First-principles data

r2SCAN+rVV10 predicts that Ba2NaPI2 (No. 164) has a magnetic moment of 0.00 μB/atom.
r2SCAN meta-GGA gives Co2MgS4 (No. 227) a magnetic moment of 0.00 μB/atom.
r2SCANh gives Cu4BaSe3 (No. 63) a magnetic moment of 0.00 μB/atom.
r2SCAN+D4 gives PtSe4 (No. 14) a magnetic moment of 0.00 μB/atom.
r2SCAN meta-GGA gives Pt12Ni12B (No. 69) a magnetic moment of 0.57 μB/atom.
r2SCAN meta-GGA gives CsCa4Ta4VO16 (P21/c) a magnetic moment of 0.00 μB/atom.
r2SCAN meta-GGA predicts that Ba2Ag2ZnO2Se2 (Cmce) has a magnetic moment of 0.00 μB/atom.
r2SCAN meta-GGA predicts that Hg2Cu3Pd2 (No. 107) has a magnetic moment of 0.00 μB/atom.
r2SCAN+U gives Mn5Y6CaO18 (No. 1) a magnetic moment of 0.63 μB/atom.
r2SCAN+U predicts that CoBaGeO4 (No. 173) (remark: the magnetic order is undecided) has a magnetic moment of 0.00 μB/atom.
rev-vdW-DF2 gives SrTl2S2 (No. 166) a magnetic moment of 0.00 μB/atom.
r2SCAN meta-GGA gives VHfS3 (No. 12) a magnetic moment of 0.00 μB/atom.